Calculated properties

At the r2SCAN+D4 level, Al$_{4}$AsSb$_{3}$ (Pmm2) (remark: doubtful) shows a mean electronic relative permittivity of 9.813 and a long-wavelength refractive index (mean over directions) of 3.133. According to HSE, Nb$_{3}$B$_{2}$ (P4/mbm) has a density of states within about 0.2 eV of the Fermi level of 0.216 states/eV per atom. At the r²SCAN level, NiCo$_{2}$ (P$\bar{3}$m1) shows a volume of 10.6 Å³/atom. According to HSE, Ga$_{3}$Al$_{3}$Ni$_{4}$Ta$_{2}$ (I4/mmm) has a theoretical band gap of 0.00 eV.